ωB97M-V/SMD//B3LYP-D4 gives the second transition state in the aqueous cleavage of the Ge-F bond of Ge(OH)3-F by H2O2 (keeping its O-O bond) (3 further explicit waters, etchant at 1 mol/L, associative path; at this point: H transfer) a Wiberg bond order between the central Ge and the leaving F of 0.53, an intrinsic atomic orbital partial charge on the central germanium atom of 1.77 e and an IAO partial charge of the leaving fluorine atom of -0.63 e.

ωB97M-V/SMD//B3LYP-D4 predicts that the second transition state in the aqueous cleavage of the Ge-F bond of [GeF4-F]⁻ by water (helped by HF) (3 further explicit waters, etchant at 1 mol/L, associative path; at this point: Ge-F breaks and 4 H transfers) has a Wiberg bond order between the central Ge and the leaving F of 0.09, an intrinsic atomic orbital partial charge on the central germanium atom of 1.89 e and an IAO partial charge of the leaving fluorine atom of -0.55 e.

ωB97M-V/SMD//B3LYP-D4 predicts that the third transition state in the aqueous cleavage of the Ge-F bond of Ge(OH)3-F by water (3 further explicit waters, in pure water, associative path; at this point: Ge-F breaks) has a Wiberg bond order between the central Ge and the leaving F of 0.12, an intrinsic atomic orbital partial charge on the central germanium atom of 1.78 e and an IAO partial charge of the leaving fluorine atom of -0.62 e.

ωB97M-V/SMD//B3LYP-D4 gives the first transition state in the aqueous cleavage of the Ge-F bond of Ge(OH)3-F by H3PO4 (3 further explicit waters, etchant at 1 mol/L, associative path; at this point: Ge-O forms and 2 H transfers) a Wiberg bond order between the central Ge and the leaving F of 0.58, an intrinsic atomic orbital partial charge on the central germanium atom of 1.82 e, an IAO partial charge of the leaving fluorine atom of -0.60 e and a Wiberg bond order of the Ge–O bond being formed of 0.21.

ωB97M-V/SMD//B3LYP-D4 gives the first transition state in the aqueous cleavage of the Ge-F bond of [GeF5-F]²⁻ by water (3 further explicit waters, in pure water, dissociative path; at this point: Ge-F breaks) (remark: continuum solvation is poor at so high a charge) a Wiberg bond order between the central Ge and the leaving F of 0.04, an intrinsic atomic orbital partial charge on the central germanium atom of 1.95 e and an IAO partial charge of the leaving fluorine atom of -0.69 e.